ordered Cd0.75Hg0.25O (space group Pm-3m) by r2SCAN meta-GGA → density of states within about 0.4 eV of the Fermi energy 0.074 states/eV per atom
ordered Mg0.6Zn0.4O (space group R-3m) by GGA-PBEsol → E_f -2.22 eV per atom
ordered W0.75Mo0.25O3 (space group P4mm), under biaxial strain of -1.6% in the (001) plane by PET-OMat-S (machine-learned potential) → energy relative to the unstrained structure 10.33 meV per atom, mean biaxial stress (tension positive) -7.207 GPa
ordered Mg0.5Zn0.5O (space group R-3m), uniaxial strain ∥ [0001]: -1.2% by MACE-MPA-0 (machine-learned potential) → energy relative to the unstrained structure 1.143 meV per atom, σ (uniaxial, tension positive) -3.069 GPa
NbTi3O8 (space group C2/m) by r2SCAN meta-GGA → a 9.328 angstrom, cell length b 5.972 angstrom, c-axis length 4.664 angstrom, ρ_calc 4.660 g/cm3, average nearest-neighbor distance 1.975 angstrom, cell angle beta (conventional cell) 90.42 degrees
YGe2NbO8 (space group I-4) by MACE-MPA-0 (machine-learned potential) → Hill-averaged shear modulus GH 69.91 GPa, aggregate Young's modulus Y (VRH) 186.2 GPa, second-order elastic constant C11 338.3 GPa, second-order elastic constant C12 154.0 GPa, second-order elastic constant C13 125.0 GPa, second-order elastic constant C33 221.9 GPa
Mn2CoNi (space group P4/mmm) by MEAM (force field) (remark: doubtful: it relaxed to a cell whose proportions differ from the given one's by over 8%) → cell volume per atom 11.5 Å³/atom
Na2La2Si3O10 (space group I4/mmm), under biaxial strain of -0.8% in the (001) plane by B3LYP → computed lowest direct bandgap 5.699 eV
CoNiGeSi (space group P21/m), under biaxial strain of +1% in the (010) plane by GGA-PBEsol → a 5.294 angstrom, cell length b 3.153 angstrom, c-axis length 5.893 angstrom, ρ_calc 7.373 g/cm3, average nearest-neighbor distance 2.283 angstrom, minimum first-shell coordination distance d_min of Ni 2.289 angstrom
InGa3Al2Sb6 (space group Cm), uniaxial strain ∥ [010]: -2.4% by PET-MAD-S 1.6 (machine-learned potential) → cell volume per atom 29.7 Å³/atom
ordered Sr0.5Ca0.5MgH4 (space group P-3m1) by GGA-PBE → E_f -0.21 eV per atom
antiperovskite Li3OF (space group Pm-3m) by GGA-PBEsol → frequency of the lowest Γ-point optical mode (negative values denote imaginary frequencies) -181.4 1/cm